We ran DFT (r2SCAN) on tetragonal Pd4 Ru1 Ti5 [P4/mmm] and found that its 400–700 nm absorption cross section per volume of a sphere in water in the small-particle limit is 15 μm²/μm³ and its 700–1350 nm absorption cross section per volume of a sphere in water in the small-particle limit is 6.3 μm²/μm³.

We ran DFT (r2SCAN) on tetragonal Ge3 La2 Ni4 Zn1 [P-4m2] and found that its 400–700 nm absorption cross section per volume of a sphere in water in the small-particle limit is 21 μm²/μm³ and its 700–1350 nm absorption cross section per volume of a sphere in water in the small-particle limit is 6.8 μm²/μm³.

We ran DFT (r2SCAN) on tetragonal La1 Pt2 Zn4 [P4<sub>2</sub>/mnm] and found that its 400–700 nm absorption cross section per volume of a sphere in water in the small-particle limit is 18 μm²/μm³ and its 700–1350 nm absorption cross section per volume of a sphere in water in the small-particle limit is 5.3 μm²/μm³.

When tetragonal Ca1 Mg1 Y2 [P4mm] is calculated with DFT (r2SCAN), the 400–700 nm absorption cross section per volume of a sphere in water in the small-particle limit is 26 μm²/μm³ and the 700–1350 nm absorption cross section per volume of a sphere in water in the small-particle limit is 6.9 μm²/μm³.

We ran DFT (r2SCAN) on Pt3Cu2In [Cmmm] and found that its 400–700 nm absorption cross section per volume of a sphere in water in the small-particle limit is 17 μm²/μm³ and its 700–1350 nm absorption cross section per volume of a sphere in water in the small-particle limit is 5.8 μm²/μm³.

When SrAg2Sn2 [P4/nmm] is calculated with DFT (r2SCAN), the 400–700 nm absorption cross section per volume of a sphere in water in the small-particle limit is 25 μm²/μm³ and the 700–1350 nm absorption cross section per volume of a sphere in water in the small-particle limit is 5.7 μm²/μm³.

We ran r²SCAN+rVV10 on orthorhombic Br1 Se1 Te1 [Cmcm] and found that its 400–700 nm absorption cross section per volume of a sphere in water in the small-particle limit is 34 μm²/μm³ and its 700–1350 nm absorption cross section per volume of a sphere in water in the small-particle limit is 1.1 μm²/μm³.

We ran r²SCAN+rVV10 on vulcanite CuTe [Pmmn] and found that its 400–700 nm absorption cross section per volume of a sphere in water in the small-particle limit is 19 μm²/μm³ and its 700–1350 nm absorption cross section per volume of a sphere in water in the small-particle limit is 9.0 μm²/μm³.

When Ba2MgAg2 [C2/m] is calculated with DFT (r2SCAN), the 400–700 nm absorption cross section per volume of a sphere in water in the small-particle limit is 40 μm²/μm³ and the 700–1350 nm absorption cross section per volume of a sphere in water in the small-particle limit is 5.8 μm²/μm³.

We ran DFT (r2SCAN) on hexagonal Mg1 Zn3 [P6<sub>3</sub>/mmc] and found that its 400–700 nm absorption cross section per volume of a sphere in water in the small-particle limit is 5.0 μm²/μm³ and its 700–1350 nm absorption cross section per volume of a sphere in water in the small-particle limit is 1.5 μm²/μm³.

When orthorhombic Ga1 Mg6 Ni2 [Immm] is calculated with DFT (r2SCAN), the 400–700 nm absorption cross section per volume of a sphere in water in the small-particle limit is 13 μm²/μm³ and the 700–1350 nm absorption cross section per volume of a sphere in water in the small-particle limit is 3.9 μm²/μm³.

When hexagonal Mg1 Se8 Ta4 [P6<sub>3</sub>/mmc] is calculated with DFT (r2SCAN), the 400–700 nm absorption cross section per volume of a sphere in water in the small-particle limit is 5.5 μm²/μm³ and the 700–1350 nm absorption cross section per volume of a sphere in water in the small-particle limit is 4.3 μm²/μm³.